Q: What does r2SCAN+D3(BJ) give for 2H-MoSSe?
A: The atomic volume is 19.1 Å^3/atom.